Computed values

Task: estimate the PET-MAD-S 1.6+D3(BJ) (machine-learned potential) result for Rb2SrSnIBr5 [Pmmm] (at 1 GPa).
Answer: mean atomic volume 40 Å³ per atom

Q: What does r²SCAN give for an atomically thin sheet of WTaS4 (remark: without LO-TO splitting)?
A: The highest-frequency Γ mode without LO–TO splitting is 404 1/cm.

Q: What does PBEsol give for InBAs2 [R3m]?
A: The E_f is 0.3 eV atom⁻¹.

Task: estimate the HSEsol result for perovskite potassium nickel trifluoride.
Answer: calculated bandgap 6.0 eV
Experimentally, KNiF3 (Pm-3m) has a band gap of 6.2 eV (cubic perovskite, approximate value).

Q: What does revPBE give for ordered Ta0.5Nb0.5Co2 [P-6m2] (spin-unpolarized)?
A: The calculated bandgap is 0.0 eV.

Task: estimate the PET-OMAD-S (machine-learned potential) result for ordered Sn0.875Ge0.125 [P-43m].
Answer: mean atomic volume 33 Å³ per atom

Task: estimate the PBE result for orthorhombic nickel monosilicide [Pnma] (uniaxial strain ε = +1.2% along [001]).
Answer: calculated bandgap 0.0 eV
In experiments on unstrained NiSi (Pnma), the band gap is 0 eV (metallic, no gap).

Task: estimate the r²SCAN result for HgAc4CuGe2 [R-3m].
Answer: ρ 9.170 g cm⁻³, avg. NN distance r_NN 3.304 Å, unit cell dimension a 5.510 Å, lattice constant c 27.22 Å and average distance from the Cu site to its 14 nearest neighbors 3.579 Å

Q: What does r²SCAN give for K2MgFeF6 [Cmmm]?
A: The highest spin magnetic moment among all atomic sites is 3.710 μ_B.

Task: estimate the SCAN result for Sn4InPdAu2 [P2/m] (+1.5% equibiaxial strain in (001)).
Answer: average DOS within approximately ±0.2 eV of the Fermi level 0.409 states/eV per atom

Task: estimate the r²SCAN result for ordered Al0.75Ga0.25As [P-43m] (+1.5% equibiaxial strain in (111)).
Answer: electron effective mass m* 0.15 m₀

Task: estimate the r2SCAN+D3(BJ) result for Na6ZnS4 [P63mc] (remark: doubtful: it includes the strain energy of another functional's geometry).
Answer: E_f -1.3 eV atom⁻¹

Q: What does r2SCAN+D3(BJ) give for aluminum antimonide (AlSb) ((111) plane strained biaxially by +2.4%, remaining dimensions unchanged)?
A: The calculated minimum direct band gap is 1.550 eV.
In the lab, unstrained AlSb (F-43m) shows a smallest direct gap of 2.27 eV (300 K).

Task: estimate the PBE result for LuYO3 [P3m1] (+3% equibiaxial strain in (0001)).
Answer: mean atomic volume 14 Å³ per atom

Q: What does PET-MAD-S 1.6 (machine-learned potential) give for HfTeF2 [P4/mmm] (+2% equibiaxial strain in (001)) (remark: without LO-TO splitting)?
A: The highest-frequency Γ mode without LO–TO splitting is 312 1/cm.

Task: estimate the LDA result for ordered MoS0.25Se1.25Te0.5 [Pm] (remark: doubtful).
Answer: electron effective mass m* 0.55 m₀

Q: What does rVV10 give for PtTiS2Se2 [C2/m]?
A: The average distance from the Ti site to its 6 nearest neighbors is 2.544 Å.

Q: What does PBEsol give for Zr3Sr2BaO9 [P-3m1]?
A: The ρ is 5.666 g cm⁻³, the avg. NN distance r_NN is 2.232 Å, the unit cell dimension a is 5.866 Å, the lattice constant c is 7.182 Å and the average distance from the Zr site to its 6 nearest neighbors is 2.074 Å.

Q: What does PBE+D3(BJ) give for W4Se5Te3 [Cm] (+2.4% biaxial strain in the (100) plane, other dimensions held)?
A: The hole effective mass m_h* harmonically averaged over directions is 0.894 m₀, the strain energy is 14.85 meV per atom and the average in-plane stress (tensile positive) is 4.445 GPa.

Q: What does PBEsol give for MnLaSi [P4/nmm] ((100)-layered antiferromagnetic order)?
A: The net spin moment is 0.0 μ_B/atom.
In experiments on MnLaSi (PbFCl type, P4/nmm), the saturation moment per atom is 0.08 μB.

Q: What does mBJ give for KNaSbNbO6 [F-43m] (-1.5% biaxial strain in the (110) plane) (remark: doubtful)?
A: The hole effective mass m_h* harmonically averaged over directions is 1.775 m₀.

Q: What does PBE give for TaZrC2 [P4/mmm]?
A: The mean atomic volume is 12 Å³ per atom.

Task: estimate the CHGNet 0.3.0+D3(BJ) (machine-learned potential) result for CaAl2SnO6 [R32] (at 5 GPa).
Answer: mean atomic volume 10 Å³ per atom

Task: estimate the rSCAN result for AlHf3C2 MAX phase [P63/mmc] (remark: doubtful: it includes the strain energy of another functional's geometry).
Answer: E_f -1.0 eV atom⁻¹